According to r2SCAN+rVV10 with HSE06 band edges, a trigonal La2O3 (0001)/tetragonal MgGeAs2 (110) junction has a valence band offset ΔE_v (positive if lower in the substrate) of -2.09 eV and a conduction band offset ΔE_c (positive if lower in the substrate) of 1.67 eV.
At the r2SCAN+rVV10 with HSE06 band edges level, a cubic Pd (111) contact to cubic Lu2Sn2O7 (110) (remark: this method failed a lab check: a barrier's change between two metals on one substrate) shows an electron barrier height of 1.68 eV and a hole barrier height of 2.77 eV.
At the r2SCAN+rVV10 level, Pnnm CuSe2(010) on R-3c Al2O3(01-12) shows a shortest nearest-neighbor distance across the interface of 2.66 Å and an interfacial dipole of -0.23 eV.
According to r2SCAN+rVV10 with HSE06 band edges, a cubic PbTe (110)/cubic MgAl2O4 (110) junction has a valence band offset ΔE_v (positive if lower in the substrate) of 3.28 eV.
At the HSE06 with spin–orbit coupling level, the In0.375Al0.5Ga0.125N–GaN heterointerface, strained to GaN (10−10) shows a conduction band offset ΔE_c (positive if lower in the first layer) of 0.490 eV and a calculated bandgap of the second layer of 3.222 eV.
At the r2SCAN+rVV10 with HSE06 band edges level, a cubic Xe (111)/orthorhombic Ca3SiO (110) junction shows a valence band offset ΔE_v (positive if lower in the substrate) of -6.03 eV and a conduction band offset ΔE_c (positive if lower in the substrate) of 0.38 eV.
At the r2SCAN+rVV10 level, P-6m2 WC(11-20) on Cmc21 Si2N2O(100) shows a shortest nearest-neighbor distance across the interface of 2.03 Å and an interfacial dipole of -0.69 eV.
According to r2SCAN+rVV10, the hexagonal Nb4AlC3 (0001)/hexagonal Ba4Ta2O9 (0001) interface has a shortest nearest-neighbor distance across the interface of 3.05 Å and an interfacial dipole of 1.31 eV.
At the r2SCAN+rVV10 level, the cubic ZrW2 (100)/orthorhombic PrScO3 (100) interface (remark: this method failed a lab check: work of separation) shows a work of separation (WoS) of 2.03 J m-2.
At the r2SCAN+rVV10 level, P-31c Ti6O(0001) on F-43m CdSe(111)A shows a shortest nearest-neighbor distance across the interface of 2.42 Å and an interfacial dipole of 1.15 eV.
At the r2SCAN+rVV10 with HSE06 band edges level, a monoclinic Ga4GeO8 (20-1)/hexagonal SrAgP (0001) junction shows a valence band offset ΔE_v (positive if lower in the substrate) of -4.08 eV and a conduction band offset ΔE_c (positive if lower in the substrate) of -0.78 eV.
At the r2SCAN+rVV10 level, the cubic Al (110)/monoclinic SrAl4O7 (001) interface (remark: this method failed a lab check: work of separation) shows a work of separation (WoS) of 1.12 J m-2.